Simulation summary

compound & system & method & remark & mean harmonic wavenumber weighted by IR intensity [1/cm] & anharmonic vibrational frequency in the Morse approximation [1/cm] & harmonic band position after H → D exchange [1/cm] \\
\hline
amorphous SiO2 with 4.1 OH per nm² & band of the antisymmetric C-H stretch of CH3 bonded to Si (4 modes per cell) at the reacting site after the step O-H* + O-SiMe2(NMe2)* → (O)2SiMe2* + HNMe2 (earlier: SiMe2(NMe2)2 binds at O-H and loses NMe2 as HNMe2), 1.5 nm² cell & r²SCAN+rVV10 & such values missed their lab check in r2SCAN+rVV10; one small patch, and a learned potential made the glass; the product may have lower forms & 3112 & 2986 & 2301 \\